Relaxed structures from a DFT study of Zr at the coincidence interface of Mo(110) with two sheets of graphene

They can include metastable forms and reference structures, such as a clean host or a free molecule. Learned potentials proposed many of the starting structures, and made any amorphous part.

A periodic cell (C88Mo95Zr), relaxed in r2SCAN+rVV10 with the first 60 atoms held:
184
Lattice="1.8149 10.2666 0 -9.9819 5.1333 0 1.5356 -0.8638 19.158" pbc="T T T"
C -5.473 10.73 13.515
C -4.086 11.024 13.556
C -4.894 8.398 13.664
C -3.52 8.694 13.7
C -5.863 9.403 13.68
C -3.122 10.023 13.72
C -6.438 11.729 13.681
C -6.036 13.057 13.738
C -4.665 13.352 13.743
C -3.699 12.345 13.768
C -5.284 7.086 13.942
C -6.088 4.4 14.004
C 2.191 6.304 14.019
C -2.564 7.698 13.98
C -7.204 9.109 14.049
C -6.99 14.052 14.034
C -4.173 2.376 14.132
C -4.732 4.732 14.127
C -8.411 5.111 14.133
C -7.046 5.419 14.098
C -4.325 6.07 14.054
C -2.96 6.374 14.087
C -6.639 6.76 14.107
C -1.772 10.313 14.091
C 1.794 4.966 14.169
C 1.209 7.289 14.19
C -7.604 7.77 14.231
C -1.184 7.99 14.183
C 1.611 8.627 14.218
C -0.783 9.33 14.216
C 0.599 0.989 14.321
C -1.795 1.696 14.327
C 0.995 2.318 14.279
C -3.769 3.719 14.279
C -2.386 4.034 14.284
C 0.403 4.657 14.289
C -1.989 5.363 14.285
C -0.193 6.996 14.263
C 0.618 9.624 14.3
C -1.373 11.651 14.26
C -0.797 0.695 14.408
C -1.396 3.029 14.396
C 0.005 3.324 14.389
C -0.593 5.658 14.356
Mo -6.158 7.075 16.447
Mo 1.085 1.962 16.542
Mo -7.962 4.524 16.469
Mo -5.227 4.489 16.457
Mo -2.489 4.467 16.54
Mo -3.43 7.044 16.461
Mo 2.043 7.047 16.482
Mo -0.707 7.073 16.534
Mo -7.042 9.609 16.457
Mo -4.327 9.641 16.536
Mo -1.64 9.649 16.503
Mo 1.114 9.608 16.546
Mo -5.235 12.199 16.531
Mo -2.529 12.222 16.48
Mo -1.604 1.899 16.568
Mo 0.206 4.518 16.552
Mo -3.15 2.799 1.745
Mo -0.417 2.8 1.747
Mo -9.495 5.363 1.731
Mo -6.783 5.37 1.734
Mo -4.054 5.37 1.74
Mo -7.679 7.933 1.732
Mo -4.967 7.937 1.73
Mo -8.589 10.502 1.742
Mo -5.873 10.499 1.727
Mo -3.149 10.493 1.746
Mo -6.785 13.068 1.734
Mo -4.063 13.069 1.742
Mo -1.319 5.365 1.759
Mo -2.231 7.926 1.754
Mo 0.483 7.934 1.754
Mo -0.423 10.498 1.756
Mo -5.865 6.651 3.949
Mo -4.97 11.785 3.948
Mo -1.327 1.515 3.971
Mo -7.702 4.093 3.961
Mo -4.951 4.085 3.956
Mo -2.225 4.094 3.979
Mo 0.49 4.087 3.979
Mo -8.601 6.655 3.965
Mo -3.141 6.658 3.965
Mo -0.418 6.652 3.995
Mo -6.787 9.22 3.962
Mo -4.048 9.214 3.961
Mo -1.333 9.212 3.983
Mo 1.379 9.214 3.981
Mo -7.689 11.781 3.964
Mo -2.23 11.785 3.966
Mo -6.776 5.376 6.146
Mo -3.143 10.5 6.15
Mo -4.059 13.074 6.13
Mo 0.482 0.262 6.219
Mo -3.127 2.8 6.189
Mo -0.413 2.804 6.219
Mo -4.043 5.38 6.178
Mo -1.341 5.367 6.227
Mo -7.674 7.928 6.17
Mo -4.962 7.935 6.163
Mo 0.477 7.948 6.23
Mo -5.885 10.492 6.155
Mo -0.422 10.502 6.219
Mo -6.796 13.074 6.169
Mo 1.341 5.382 6.25
Mo -2.197 7.911 6.254
Mo 0.53 4.012 8.345
Mo -7.657 4.079 8.322
Mo -4.98 4.11 8.307
Mo -5.897 6.67 8.32
Mo -6.788 9.229 8.349
Mo -4.074 9.217 8.308
Mo -4.952 11.777 8.28
Mo -2.277 11.832 8.316
Mo -1.351 1.53 8.414
Mo -2.24 4.042 8.385
Mo -8.59 6.623 8.378
Mo -3.222 6.644 8.38
Mo 1.402 9.238 8.397
Mo -1.362 9.302 8.435
Mo -7.605 11.805 8.358
Zr -0.407 6.625 8.935
C -4.189 10.626 10.442
C -5.202 2.988 10.471
C -5.803 5.323 10.51
C -4.593 9.288 10.536
C -5.184 11.627 10.511
C -4.786 12.96 10.451
C -2.834 2.295 10.646
C -4.808 4.319 10.562
C -3.417 4.627 10.641
C -7.198 5.03 10.576
C -5.408 6.658 10.592
C -4.008 6.953 10.632
C -3.603 8.292 10.589
C -5.992 8.991 10.619
C -2.799 10.924 10.551
C -6.577 11.316 10.572
C -2.399 12.247 10.589
C -7.155 13.653 10.568
C -5.774 13.965 10.571
C -6.397 7.654 10.671
C 1.863 9.528 10.732
C -1.824 9.913 10.712
C -6.979 9.977 10.72
C -7.556 12.308 10.683
C 0.452 0.598 10.84
C -1.866 1.288 10.782
C -2.438 3.634 10.795
C -8.166 6.036 10.806
C -3.024 5.97 10.766
C -2.217 8.586 10.763
C 0.504 9.202 10.826
C -0.458 10.22 10.77
C -7.767 7.358 10.905
C -0.51 1.608 10.96
C 1.078 6.881 11.034
C 1.254 3.225 11.132
C -1.093 3.926 11.123
C 1.653 4.547 11.05
C -1.671 6.267 11.111
C -1.268 7.596 11.103
C 0.11 7.886 11.093
C -0.122 2.926 11.189
C -0.7 5.262 11.233
C 0.682 5.555 11.186
Mo -6.163 3.216 18.645
Mo -7.052 5.779 18.645
Mo -4.332 5.793 18.64
Mo -5.226 8.355 18.642
Mo 0.211 0.65 18.706
Mo -3.449 3.212 18.68
Mo -0.699 3.218 18.721
Mo 2.047 3.226 18.674
Mo -1.609 5.783 18.703
Mo 1.133 5.794 18.677
Mo -2.511 8.337 18.671
Mo 0.205 8.346 18.685
Mo 2.92 8.357 18.676
Mo -6.145 10.933 18.656
Mo -3.437 10.903 18.667
Mo -0.722 10.905 18.693

A periodic cell (C88Mo95Zr), relaxed in r2SCAN+rVV10 with the first 60 atoms held:
184
Lattice="1.8149 10.2666 0 -9.9819 5.1333 0 1.5356 -0.8638 19.158" pbc="T T T"
C -5.473 10.73 13.515
C -4.086 11.024 13.556
C -4.894 8.398 13.664
C -3.52 8.694 13.7
C -5.863 9.403 13.68
C -3.122 10.023 13.72
C -6.438 11.729 13.681
C -6.036 13.057 13.738
C -4.665 13.352 13.743
C -3.699 12.345 13.768
C -5.284 7.086 13.942
C -6.088 4.4 14.004
C 2.191 6.304 14.019
C -2.564 7.698 13.98
C -7.204 9.109 14.049
C -6.99 14.052 14.034
C -4.173 2.376 14.132
C -4.732 4.732 14.127
C -8.411 5.111 14.133
C -7.046 5.419 14.098
C -4.325 6.07 14.054
C -2.96 6.374 14.087
C -6.639 6.76 14.107
C -1.772 10.313 14.091
C 1.794 4.966 14.169
C 1.209 7.289 14.19
C -7.604 7.77 14.231
C -1.184 7.99 14.183
C 1.611 8.627 14.218
C -0.783 9.33 14.216
C 0.599 0.989 14.321
C -1.795 1.696 14.327
C 0.995 2.318 14.279
C -3.769 3.719 14.279
C -2.386 4.034 14.284
C 0.403 4.657 14.289
C -1.989 5.363 14.285
C -0.193 6.996 14.263
C 0.618 9.624 14.3
C -1.373 11.651 14.26
C -0.797 0.695 14.408
C -1.396 3.029 14.396
C 0.005 3.324 14.389
C -0.593 5.658 14.356
Mo -6.158 7.075 16.447
Mo 1.085 1.962 16.542
Mo -7.962 4.524 16.469
Mo -5.227 4.489 16.457
Mo -2.489 4.467 16.54
Mo -3.43 7.044 16.461
Mo 2.043 7.047 16.482
Mo -0.707 7.073 16.534
Mo -7.042 9.609 16.457
Mo -4.327 9.641 16.536
Mo -1.64 9.649 16.503
Mo 1.114 9.608 16.546
Mo -5.235 12.199 16.531
Mo -2.529 12.222 16.48
Mo -1.604 1.899 16.568
Mo 0.206 4.518 16.552
Mo -3.143 2.797 1.75
Mo -0.405 2.791 1.737
Mo -9.484 5.355 1.731
Mo -6.767 5.363 1.729
Mo -4.048 5.365 1.747
Mo -1.317 5.36 1.747
Mo -7.671 7.924 1.726
Mo -4.954 7.928 1.735
Mo 0.49 7.928 1.741
Mo -8.576 10.493 1.733
Mo -5.863 10.491 1.727
Mo -3.137 10.483 1.747
Mo -0.417 10.494 1.739
Mo -6.768 13.062 1.727
Mo -4.05 13.059 1.732
Mo -2.227 7.919 1.753
Mo -7.663 4.079 3.95
Mo -7.677 11.776 3.949
Mo -4.945 11.776 3.947
Mo -1.321 1.507 3.959
Mo -4.941 4.087 3.966
Mo -2.216 4.076 3.97
Mo 0.493 4.075 3.963
Mo -8.574 6.643 3.951
Mo -3.126 6.639 3.977
Mo -0.407 6.635 3.968
Mo -5.854 6.65 3.958
Mo -6.759 9.203 3.958
Mo -4.042 9.202 3.962
Mo -1.321 9.195 3.979
Mo 1.395 9.213 3.956
Mo -2.223 11.772 3.959
Mo -5.856 10.487 6.133
Mo -6.769 13.063 6.131
Mo 0.508 0.232 6.164
Mo -3.116 2.794 6.184
Mo -0.392 2.775 6.188
Mo 1.389 5.343 6.167
Mo -6.754 5.37 6.172
Mo -4.045 5.358 6.198
Mo -1.347 5.362 6.245
Mo -7.678 7.92 6.173
Mo -4.913 7.897 6.214
Mo -2.215 7.927 6.214
Mo 0.495 7.931 6.192
Mo -3.12 10.488 6.175
Mo -0.394 10.506 6.202
Mo -4.02 13.063 6.157
Mo -1.331 1.475 8.336
Mo -4.93 4.031 8.342
Mo -2.186 3.967 8.316
Mo -7.676 4.108 8.307
Mo -6.78 9.209 8.309
Mo -7.638 11.762 8.3
Mo -4.971 11.826 8.273
Mo 0.5 4.082 8.397
Mo -5.909 6.644 8.363
Mo -0.297 6.642 8.39
Mo -8.602 6.661 8.364
Mo -1.317 9.227 8.382
Mo 1.436 9.199 8.352
Mo -4.071 9.275 8.363
Mo -2.238 11.759 8.364
Zr -3.072 6.604 8.827
C -6.711 10.567 10.435
C -6.119 8.234 10.54
C -5.312 10.864 10.468
C -7.702 11.571 10.549
C -4.912 12.189 10.514
C -3.521 12.507 10.52
C -7.306 12.904 10.488
C -5.907 13.197 10.451
C -7.328 4.264 10.558
C -5.932 4.569 10.605
C -8.323 5.267 10.628
C 0.893 6.118 10.621
C -6.526 6.896 10.624
C -4.721 8.527 10.64
C -7.114 9.231 10.56
C -4.327 9.855 10.575
C -2.948 10.166 10.575
C -4.943 3.579 10.709
C 1.478 3.795 10.74
C -5.535 5.912 10.72
C -7.928 6.602 10.68
C -0.08 7.122 10.709
C 0.327 8.466 10.653
C 1.698 8.78 10.659
C -1.991 9.149 10.73
C -2.538 11.508 10.658
C 0.277 -0.158 10.763
C 0.496 4.784 10.843
C -0.631 9.484 10.762
C 1.078 2.461 10.874
C -0.681 0.842 11.036
C -3.009 1.551 10.975
C -4.178 6.212 11.039
C -1.438 6.817 10.962
C -3.773 7.541 10.999
C -2.403 7.832 10.973
C -0.23 10.808 10.983
C -3.595 3.868 11.061
C -0.275 2.165 11.176
C -2.628 2.871 11.215
C -0.849 4.492 11.189
C -3.206 5.205 11.17
C -1.827 5.497 11.197
C -1.244 3.166 11.313
Mo -6.161 3.213 18.645
Mo -7.045 5.777 18.64
Mo -4.328 5.788 18.639
Mo -5.219 8.35 18.641
Mo 0.214 0.646 18.71
Mo -3.443 3.21 18.679
Mo -0.696 3.215 18.72
Mo 2.05 3.222 18.672
Mo -1.606 5.781 18.701
Mo 1.136 5.79 18.677
Mo -2.508 8.336 18.672
Mo 0.207 8.342 18.682
Mo 2.926 8.352 18.668
Mo -6.141 10.926 18.652
Mo -3.43 10.901 18.665
Mo -0.72 10.901 18.684

A periodic cell (C88Mo95Zr), relaxed in r2SCAN+rVV10 with the first 60 atoms held:
184
Lattice="1.8149 10.2666 0 -9.9819 5.1333 0 1.5356 -0.8638 19.158" pbc="T T T"
C -5.473 10.73 13.515
C -4.086 11.024 13.556
C -4.894 8.398 13.664
C -3.52 8.694 13.7
C -5.863 9.403 13.68
C -3.122 10.023 13.72
C -6.438 11.729 13.681
C -6.036 13.057 13.738
C -4.665 13.352 13.743
C -3.699 12.345 13.768
C -5.284 7.086 13.942
C -6.088 4.4 14.004
C 2.191 6.304 14.019
C -2.564 7.698 13.98
C -7.204 9.109 14.049
C -6.99 14.052 14.034
C -4.173 2.376 14.132
C -4.732 4.732 14.127
C -8.411 5.111 14.133
C -7.046 5.419 14.098
C -4.325 6.07 14.054
C -2.96 6.374 14.087
C -6.639 6.76 14.107
C -1.772 10.313 14.091
C 1.794 4.966 14.169
C 1.209 7.289 14.19
C -7.604 7.77 14.231
C -1.184 7.99 14.183
C 1.611 8.627 14.218
C -0.783 9.33 14.216
C 0.599 0.989 14.321
C -1.795 1.696 14.327
C 0.995 2.318 14.279
C -3.769 3.719 14.279
C -2.386 4.034 14.284
C 0.403 4.657 14.289
C -1.989 5.363 14.285
C -0.193 6.996 14.263
C 0.618 9.624 14.3
C -1.373 11.651 14.26
C -0.797 0.695 14.408
C -1.396 3.029 14.396
C 0.005 3.324 14.389
C -0.593 5.658 14.356
Mo -6.158 7.075 16.447
Mo 1.085 1.962 16.542
Mo -7.962 4.524 16.469
Mo -5.227 4.489 16.457
Mo -2.489 4.467 16.54
Mo -3.43 7.044 16.461
Mo 2.043 7.047 16.482
Mo -0.707 7.073 16.534
Mo -7.042 9.609 16.457
Mo -4.327 9.641 16.536
Mo -1.64 9.649 16.503
Mo 1.114 9.608 16.546
Mo -5.235 12.199 16.531
Mo -2.529 12.222 16.48
Mo -1.604 1.899 16.568
Mo 0.206 4.518 16.552
Mo -3.157 2.801 1.748
Mo -0.417 2.792 1.745
Mo -9.497 5.363 1.746
Mo -6.792 5.371 1.74
Mo -4.068 5.369 1.738
Mo -1.329 5.359 1.747
Mo -7.69 7.928 1.743
Mo -4.98 7.936 1.731
Mo -2.24 7.925 1.745
Mo 0.48 7.934 1.738
Mo -8.589 10.495 1.743
Mo -5.88 10.499 1.724
Mo -3.153 10.492 1.744
Mo -6.785 13.07 1.737
Mo -4.068 13.069 1.742
Mo -0.425 10.5 1.75
Mo -4.074 9.214 3.947
Mo -1.335 1.522 3.97
Mo -7.694 4.093 3.974
Mo -4.977 4.088 3.968
Mo -2.236 4.081 3.97
Mo 0.471 4.08 3.978
Mo -5.883 6.641 3.962
Mo -3.159 6.648 3.952
Mo -0.422 6.648 3.968
Mo -8.606 6.651 3.988
Mo -6.797 9.205 3.97
Mo -1.326 9.211 3.965
Mo 1.392 9.227 3.978
Mo -7.695 11.788 3.96
Mo -4.981 11.785 3.952
Mo -2.242 11.785 3.958
Mo -3.15 10.5 6.127
Mo -4.063 13.077 6.146
Mo 0.469 0.231 6.231
Mo -3.138 2.815 6.179
Mo -6.827 5.392 6.241
Mo -4.062 5.363 6.179
Mo -1.358 5.371 6.192
Mo 1.361 5.365 6.197
Mo -7.694 7.927 6.206
Mo -4.984 7.915 6.167
Mo -2.253 7.92 6.154
Mo 0.466 7.915 6.209
Mo -5.897 10.502 6.156
Mo -0.421 10.502 6.184
Mo -6.794 13.077 6.192
Mo -0.395 2.791 6.27
Mo -4.955 4.078 8.33
Mo 0.447 4.192 8.345
Mo -3.132 6.623 8.349
Mo -6.794 9.248 8.343
Mo -4.056 9.181 8.285
Mo -1.38 9.236 8.323
Mo -4.941 11.735 8.28
Mo -2.273 11.794 8.303
Mo -1.446 1.516 8.406
Mo -7.662 4.011 8.415
Mo -2.245 4.075 8.402
Mo -5.828 6.648 8.367
Mo -0.422 6.702 8.374
Mo 1.367 9.216 8.389
Mo -7.668 11.788 8.362
Zr -8.656 6.671 8.928
C -3.93 10.271 10.438
C -4.941 2.634 10.481
C -3.33 7.935 10.524
C -5.72 8.628 10.549
C -4.326 8.94 10.517
C -2.53 10.567 10.457
C -6.31 10.962 10.479
C -4.923 11.279 10.513
C -4.522 12.602 10.521
C -4.539 3.971 10.605
C -5.529 4.965 10.627
C -5.126 6.305 10.642
C -3.726 6.602 10.628
C -1.94 8.227 10.604
C -6.709 9.62 10.64
C -1.547 9.559 10.59
C -0.171 9.88 10.611
C -2.133 11.899 10.565
C -7.284 11.968 10.63
C -6.873 13.309 10.643
C -2.563 1.948 10.697
C -6.921 4.672 10.749
C -6.117 7.288 10.723
C 0.792 8.865 10.709
C -5.501 13.612 10.652
C -1.585 0.953 10.768
C -3.147 4.27 10.761
C -2.746 5.607 10.815
C 1.342 6.509 10.803
C -0.978 7.218 10.836
C 0.382 7.527 10.793
C 2.151 9.195 10.776
C -2.169 3.28 10.908
C -1.384 5.904 11.041
C -8.061 9.324 10.963
C 0.737 0.238 11.082
C -0.231 1.246 11.085
C 0.953 5.19 11.061
C -7.868 5.662 11.097
C -7.465 6.995 11.1
C -0.821 3.575 11.231
C -0.419 4.903 11.219
C -8.439 7.997 11.202
C 0.159 2.572 11.28
Mo -6.167 3.216 18.649
Mo -7.053 5.778 18.643
Mo -4.337 5.792 18.64
Mo -5.227 8.355 18.642
Mo -6.146 10.932 18.65
Mo 0.21 0.649 18.712
Mo -3.453 3.213 18.682
Mo -0.702 3.216 18.722
Mo 2.045 3.224 18.674
Mo -1.615 5.782 18.701
Mo 1.132 5.793 18.679
Mo -2.514 8.337 18.669
Mo 0.201 8.348 18.679
Mo 2.92 8.357 18.674
Mo -3.439 10.905 18.666
Mo -0.725 10.905 18.691

A periodic cell (C88Mo96), relaxed in r2SCAN+rVV10 with the first 60 atoms held:
184
Lattice="1.8149 10.2666 0 -9.9819 5.1333 0 1.5356 -0.8638 19.158" pbc="T T T"
C -5.473 10.73 13.515
C -4.086 11.024 13.556
C -4.894 8.398 13.664
C -3.52 8.694 13.7
C -5.863 9.403 13.68
C -3.122 10.023 13.72
C -6.438 11.729 13.681
C -6.036 13.057 13.738
C -4.665 13.352 13.743
C -3.699 12.345 13.768
C -5.284 7.086 13.942
C -6.088 4.4 14.004
C 2.191 6.304 14.019
C -2.564 7.698 13.98
C -7.204 9.109 14.049
C -6.99 14.052 14.034
C -4.173 2.376 14.132
C -4.732 4.732 14.127
C -8.411 5.111 14.133
C -7.046 5.419 14.098
C -4.325 6.07 14.054
C -2.96 6.374 14.087
C -6.639 6.76 14.107
C -1.772 10.313 14.091
C 1.794 4.966 14.169
C 1.209 7.289 14.19
C -7.604 7.77 14.231
C -1.184 7.99 14.183
C 1.611 8.627 14.218
C -0.783 9.33 14.216
C 0.599 0.989 14.321
C -1.795 1.696 14.327
C 0.995 2.318 14.279
C -3.769 3.719 14.279
C -2.386 4.034 14.284
C 0.403 4.657 14.289
C -1.989 5.363 14.285
C -0.193 6.996 14.263
C 0.618 9.624 14.3
C -1.373 11.651 14.26
C -0.797 0.695 14.408
C -1.396 3.029 14.396
C 0.005 3.324 14.389
C -0.593 5.658 14.356
Mo -6.158 7.075 16.447
Mo 1.085 1.962 16.542
Mo -7.962 4.524 16.469
Mo -5.227 4.489 16.457
Mo -2.489 4.467 16.54
Mo -3.43 7.044 16.461
Mo 2.043 7.047 16.482
Mo -0.707 7.073 16.534
Mo -7.042 9.609 16.457
Mo -4.327 9.641 16.536
Mo -1.64 9.649 16.503
Mo 1.114 9.608 16.546
Mo -5.235 12.199 16.531
Mo -2.529 12.222 16.48
Mo -1.604 1.899 16.568
Mo 0.206 4.518 16.552
Mo -3.153 2.8 1.748
Mo -0.418 2.795 1.743
Mo -9.498 5.362 1.736
Mo -6.788 5.37 1.737
Mo -4.065 5.37 1.738
Mo -7.686 7.93 1.734
Mo -4.973 7.936 1.729
Mo -2.237 7.926 1.749
Mo 0.481 7.936 1.744
Mo -8.593 10.501 1.739
Mo -5.881 10.5 1.728
Mo -3.153 10.493 1.747
Mo -0.43 10.501 1.748
Mo -6.782 13.067 1.732
Mo -4.066 13.066 1.744
Mo -1.326 5.363 1.751
Mo -1.332 1.516 3.972
Mo -7.701 4.093 3.967
Mo -4.964 4.081 3.96
Mo -2.24 4.085 3.968
Mo 0.478 4.084 3.975
Mo -5.877 6.646 3.958
Mo -3.153 6.65 3.961
Mo -0.427 6.647 3.977
Mo -8.604 6.654 3.973
Mo -6.789 9.214 3.957
Mo -4.065 9.216 3.951
Mo -1.331 9.211 3.976
Mo 1.382 9.222 3.97
Mo -7.699 11.79 3.964
Mo -4.977 11.787 3.955
Mo -2.237 11.781 3.969
Mo -3.152 10.5 6.147
Mo -4.064 13.072 6.149
Mo 0.481 0.249 6.23
Mo -3.129 2.81 6.197
Mo -0.427 2.813 6.225
Mo -6.782 5.366 6.175
Mo -4.049 5.369 6.191
Mo -1.345 5.377 6.216
Mo 1.358 5.365 6.195
Mo -7.702 7.919 6.193
Mo -4.98 7.921 6.171
Mo -2.248 7.928 6.182
Mo 0.465 7.938 6.226
Mo -5.899 10.494 6.157
Mo -0.417 10.503 6.214
Mo -6.797 13.079 6.186
Mo -4.968 4.082 8.318
Mo 0.482 4.105 8.34
Mo -5.899 6.654 8.334
Mo -6.817 9.245 8.338
Mo -4.073 9.179 8.301
Mo -4.959 11.756 8.291
Mo -2.275 11.8 8.324
Mo -1.352 1.499 8.423
Mo -7.69 4.085 8.369
Mo -2.236 4.053 8.41
Mo -3.148 6.619 8.377
Mo -8.609 6.67 8.37
Mo -0.411 6.683 8.395
Mo -1.373 9.249 8.357
Mo 1.392 9.229 8.415
Mo -7.686 11.799 8.361
C -4.074 10.325 10.445
C -5.086 2.686 10.464
C -3.48 7.989 10.549
C -4.476 8.993 10.524
C -2.675 10.619 10.492
C -6.463 11.012 10.485
C -5.07 11.328 10.513
C -4.672 12.654 10.502
C -4.69 4.024 10.588
C -5.687 5.019 10.575
C -5.286 6.359 10.621
C -3.882 6.652 10.633
C -5.873 8.684 10.575
C -7.44 12.014 10.632
C -2.277 11.951 10.584
C -7.037 13.361 10.612
C -5.657 13.664 10.616
C -2.71 2 10.72
C -7.081 4.724 10.684
C -6.276 7.346 10.699
C -2.096 8.281 10.684
C -1.697 9.61 10.655
C -6.868 9.669 10.655
C -0.327 9.928 10.718
C -1.738 0.999 10.844
C -3.299 4.323 10.759
C -2.904 5.661 10.834
C 0.63 8.908 10.786
C 1.989 9.24 10.813
C -2.321 3.334 10.923
C 1.185 6.559 10.852
C -1.137 7.271 10.915
C 0.225 7.574 10.88
C -8.044 5.725 10.959
C -7.645 7.052 10.987
C -8.218 9.376 11.021
C 0.575 0.29 11.06
C -0.389 1.298 11.139
C 0.798 5.244 11.124
C -1.543 5.954 11.092
C 1.378 2.918 11.209
C 0.001 2.622 11.332
C -0.974 3.625 11.271
C -0.578 4.958 11.28
Mo -6.166 3.215 18.648
Mo -7.052 5.778 18.643
Mo -4.336 5.792 18.638
Mo -5.227 8.355 18.642
Mo 0.209 0.649 18.711
Mo -3.451 3.213 18.682
Mo -0.702 3.217 18.722
Mo 2.044 3.225 18.674
Mo -1.612 5.784 18.701
Mo 1.131 5.794 18.677
Mo -2.515 8.339 18.673
Mo 0.202 8.348 18.683
Mo 2.92 8.356 18.675
Mo -6.147 10.931 18.654
Mo -3.438 10.903 18.664
Mo -0.726 10.906 18.689

A periodic cell (C88Mo95Zr), relaxed in r2SCAN+rVV10 with the first 60 atoms held:
184
Lattice="1.8149 10.2666 0 -9.9819 5.1333 0 1.5356 -0.8638 19.158" pbc="T T T"
C -5.473 10.73 13.515
C -4.086 11.024 13.556
C -4.894 8.398 13.664
C -3.52 8.694 13.7
C -5.863 9.403 13.68
C -3.122 10.023 13.72
C -6.438 11.729 13.681
C -6.036 13.057 13.738
C -4.665 13.352 13.743
C -3.699 12.345 13.768
C -5.284 7.086 13.942
C -6.088 4.4 14.004
C 2.191 6.304 14.019
C -2.564 7.698 13.98
C -7.204 9.109 14.049
C -6.99 14.052 14.034
C -4.173 2.376 14.132
C -4.732 4.732 14.127
C -8.411 5.111 14.133
C -7.046 5.419 14.098
C -4.325 6.07 14.054
C -2.96 6.374 14.087
C -6.639 6.76 14.107
C -1.772 10.313 14.091
C 1.794 4.966 14.169
C 1.209 7.289 14.19
C -7.604 7.77 14.231
C -1.184 7.99 14.183
C 1.611 8.627 14.218
C -0.783 9.33 14.216
C 0.599 0.989 14.321
C -1.795 1.696 14.327
C 0.995 2.318 14.279
C -3.769 3.719 14.279
C -2.386 4.034 14.284
C 0.403 4.657 14.289
C -1.989 5.363 14.285
C -0.193 6.996 14.263
C 0.618 9.624 14.3
C -1.373 11.651 14.26
C -0.797 0.695 14.408
C -1.396 3.029 14.396
C 0.005 3.324 14.389
C -0.593 5.658 14.356
Mo -6.158 7.075 16.447
Mo 1.085 1.962 16.542
Mo -7.962 4.524 16.469
Mo -5.227 4.489 16.457
Mo -2.489 4.467 16.54
Mo -3.43 7.044 16.461
Mo 2.043 7.047 16.482
Mo -0.707 7.073 16.534
Mo -7.042 9.609 16.457
Mo -4.327 9.641 16.536
Mo -1.64 9.649 16.503
Mo 1.114 9.608 16.546
Mo -5.235 12.199 16.531
Mo -2.529 12.222 16.48
Mo -1.604 1.899 16.568
Mo 0.206 4.518 16.552
Mo -0.414 2.796 1.74
Mo -9.496 5.363 1.736
Mo -6.78 5.367 1.736
Mo -4.058 5.373 1.733
Mo -1.322 5.364 1.746
Mo -7.681 7.928 1.725
Mo -4.969 7.94 1.734
Mo -2.23 7.927 1.744
Mo 0.486 7.935 1.742
Mo -8.584 10.5 1.74
Mo -5.873 10.502 1.733
Mo -3.147 10.494 1.747
Mo -0.424 10.5 1.744
Mo -6.777 13.068 1.734
Mo -4.059 13.065 1.744
Mo -3.151 2.801 1.751
Mo -1.328 1.519 3.969
Mo -7.694 4.091 3.958
Mo -4.964 4.077 3.967
Mo -2.234 4.084 3.967
Mo 0.487 4.087 3.966
Mo -3.142 6.643 3.962
Mo -8.592 6.657 3.964
Mo -5.872 6.652 3.951
Mo -0.418 6.651 3.972
Mo -6.778 9.228 3.965
Mo -4.042 9.212 3.95
Mo -1.323 9.211 3.974
Mo 1.389 9.226 3.968
Mo -7.695 11.798 3.963
Mo -4.963 11.786 3.956
Mo -2.228 11.776 3.965
Mo -5.886 10.488 6.129
Mo -4.028 13.094 6.147
Mo 0.49 0.237 6.201
Mo -3.127 2.813 6.187
Mo -0.424 2.795 6.213
Mo -6.779 5.372 6.174
Mo -4.042 5.381 6.174
Mo -1.332 5.365 6.217
Mo 1.358 5.37 6.192
Mo -7.713 7.922 6.182
Mo -4.964 7.929 6.15
Mo -2.226 7.927 6.192
Mo 0.477 7.949 6.224
Mo -3.132 10.508 6.175
Mo -0.407 10.501 6.209
Mo -6.777 13.075 6.178
Mo -1.332 1.517 8.329
Mo -4.915 4.079 8.321
Mo -5.879 6.65 8.29
Mo -4.054 9.127 8.325
Mo -6.804 9.222 8.292
Mo -2.229 4.065 8.361
Mo 0.485 4.125 8.418
Mo -7.693 4.169 8.39
Mo -3.14 6.615 8.37
Mo -8.599 6.693 8.401
Mo -0.4 6.689 8.411
Mo -1.352 9.245 8.402
Mo 1.404 9.23 8.412
Mo -7.704 11.804 8.36
Mo -2.195 11.76 8.396
Zr -4.948 11.783 8.468
C -5.922 8.397 10.484
C -4.526 8.709 10.515
C -6.917 9.387 10.543
C -4.132 10.046 10.52
C -6.505 10.737 10.479
C -7.137 4.43 10.623
C -5.738 4.726 10.59
C -5.336 6.07 10.599
C -6.328 7.055 10.586
C -3.541 7.698 10.6
C -2.728 10.337 10.56
C -7.506 11.733 10.615
C -3.336 12.658 10.562
C -7.108 13.073 10.602
C -5.71 13.356 10.585
C -4.744 3.74 10.657
C 1.106 6.28 10.68
C -3.937 6.365 10.668
C -2.166 7.994 10.722
C -8.302 9.08 10.729
C -1.763 9.325 10.739
C -5.126 11.036 10.707
C -2.325 11.669 10.708
C -4.723 12.355 10.744
C 0.703 4.94 10.845
C -8.12 5.427 10.803
C -7.723 6.759 10.757
C 0.146 7.292 10.793
C 0.552 8.632 10.847
C 1.913 8.947 10.841
C 1.282 2.618 10.933
C -3.373 4.032 10.939
C -2.975 5.363 10.938
C -1.212 6.974 10.877
C -0.408 9.647 10.928
C 0.5 0 11.037
C -2.8 1.703 11.061
C -1.612 5.658 11.096
C -2.416 3.035 11.202
C -0.643 4.653 11.168
C -0.018 10.964 11.166
C -0.457 0.994 11.262
C -0.061 2.328 11.286
C -1.038 3.329 11.334
Mo -6.164 3.216 18.649
Mo -7.05 5.779 18.643
Mo -4.333 5.792 18.633
Mo -5.224 8.355 18.641
Mo 0.211 0.649 18.709
Mo -3.448 3.213 18.68
Mo -0.699 3.217 18.718
Mo 2.047 3.226 18.672
Mo -1.611 5.786 18.702
Mo 1.134 5.793 18.677
Mo -2.513 8.339 18.671
Mo 0.204 8.347 18.684
Mo 2.923 8.355 18.673
Mo -6.144 10.931 18.652
Mo -3.435 10.904 18.665
Mo -0.725 10.905 18.689
